Crystal; System; Functional; Remark; Result
amorphous SiO2 with a surface OH density of 4.1 nm⁻²; "etch step (*O)2SiF2 + Cl2(g) → (*O)SiClF2 + *OCl (Cl2 breaking the Si-O back bond; once the site has reacted with 1 HF), at the Si atom initially bonded to two F (1.57, 1.58 Å) and two O (1.61, 1.61 Å), 1.61 Å bond cleaved, 1.45 nm² surface cell"; HSE06-D3(BJ)//r2SCAN+rVV10 with a CCSD(T) cluster correction; "r2SCAN+rVV10 missed its lab check on barriers; a lower path may exist; one patch of a glass that a learned potential made; one site of one small amorphous model; the surface is metastable, as it has a lower form"; "activation energy Ea with respect to the adsorbed reactant state 3.46 eV; barrier height relative to the separated reactants 3.13 eV; reverse activation energy 2.09 eV; overall forward barrier (maximum energy rise between any two states in reaction order) 3.46 eV"
clean Si(001)-2×1; reaction SiH3CH3(g) → SiH2CH3* + H* (dissociative adsorption) at facing atoms of two dimer rows (bare Si and bare Si), 2.36 nm² cell; RPBE//r2SCAN+rVV10; "r2SCAN+rVV10 missed its lab check on barriers; a lower path may exist; a state with two lone dangling bonds may have a lower, spin-polarized form"; "energy barrier measured from the adsorbed state 0.15 eV; transition state energy with respect to the isolated reactants 0.23 eV; reverse activation energy 1.48 eV; max(Ej − Ei) over all states i and later states j of the reaction path 0.23 eV"